Calculated properties

formula	space group	case	method	remark	net spin on all the Mn atoms [electrons]	net spin on all the Si atoms [electrons]
diamond cubic Si	Fd-3m	Mn on Si's site, charge -1, spin 2, about Cs symmetry	r²SCAN on HSE06 geometries	may be spin-contaminated	4.07	-0.07